| Compound | Space group | observed | Functional | Result |
|---|---|---|---|---|
| Co2Pr2SiC | #71 | - | PBE | density 6.72 g/cm³; energy above competing phases -11 meV/atom; states at Fermi level 0.87 per eV per atom |
| Cs5S2Cl | #14 | - | r²SCAN+rVV10 | density 4.01 g/cm³; energy above competing phases 29 meV/atom; cohesive energy 2.93 eV/atom |
| BiNiCa | #62 | - | r2SCAN | density 7.73 g/cm³; energy above competing phases 122 meV/atom; cohesive energy 3.51 eV/atom; states at Fermi level 0.57 per eV per atom |
| Mn3SiC | I4/mcm | - | LDA | density 6.93 g/cm³; states at Fermi level 0.62 per eV per atom |
| BaRaBr4 | #141 | - | r²SCAN+rVV10 | density 4.86 g/cm³; energy above competing phases 27 meV/atom; cohesive energy 4.15 eV/atom |
| GdBa2SbO6 | #225 | density = 7.054 g/cm³ | PBE | density 6.87 g/cm³; energy above competing phases -88 meV/atom; cohesive energy 5.51 eV/atom |
| Al3CdLa2 | #25 | - | r2SCAN | density 5.24 g/cm³; energy above competing phases 31 meV/atom; cohesive energy 3.76 eV/atom; states at Fermi level 0.31 per eV per atom |
| ThPO4I | #63 | - | r²SCAN+rVV10 | density 6.22 g/cm³; energy above competing phases 45 meV/atom; cohesive energy 6.11 eV/atom |